We ran DFT-r2SCAN on diffusion of the pair of substitutional Cu and a vacancy on Ta sites along the (11-22) twin boundary in WC-type TaN (remark: not checked against measurements; not relaxed in its magnetic state) and found that its lowest-direction migration energy relative to bulk is -0.19 eV and its migration barrier in the easiest direction minus the bulk's, plus the segregation energy is -3.66 eV.
When diffusion of the pair of substitutional S and a vacancy on Cu sites along the coincidence interface of Al-terminated θ-CuAl2(001) with TiN(001) (1:4 supercell match, relative rotation 0°, with the strain (0.3% and 0.3%) applied to TiN) is calculated with RPBE (remark: the same calculation in r2SCAN missed its lab check; an idealized interface; a path might leave an antisite behind; the defect's lowest form includes an antisite, and might come apart; a lower path may exist), the lowest-direction migration energy relative to bulk is 0.33 eV and the migration barrier in the easiest direction minus the bulk's, plus the segregation energy is 0.13 eV.
When diffusion of the Ti self-interstitial along the coincidence interface of C54 TiSi2(001) with N-terminated wurtzite AlN(000-1) (matched at 4:9 surface cells, rotated by 0.1°, AlN strained by 2.5% and 1.9%, with a the shortest axis and c the longest) is calculated with DFT-r2SCAN (remark: this method missed its lab check; an idealized interface; the defect's lowest form includes an antisite, and might come apart; a path might leave an antisite behind), the lowest-direction migration energy relative to bulk is 0.54 eV and the migration barrier in the easiest direction minus the bulk's, plus the segregation energy is -2.62 eV.
We ran DFT-PBEsol on diffusion of the interstitial H along the Σ7 (321)[-111] symmetric tilt grain boundary in diamond-cubic Si (charge 0) (remark: not checked against measurements; a filled level lies in the conduction band, so the defect's own charge may not be the cell's) and found that its lowest-direction migration energy relative to bulk is 0.39 eV and its migration barrier in the easiest direction minus the bulk's, plus the segregation energy is -0.34 eV.
We ran RPBE on diffusion of the Al self-interstitial along the coincidence interface of NiAl(110) with O-terminated α-quartz SiO2(0001) (matched at 15:8 surface cells, rotated by 30°, SiO2 strained by 2.9% and 0.8%) (remark: the same calculation in r2SCAN missed its lab check; an idealized interface; the defect's lowest form includes an antisite, and might come apart) and found that its lowest-direction migration energy relative to bulk is 1.42 eV and its migration barrier in the easiest direction minus the bulk's, plus the segregation energy is -4.36 eV.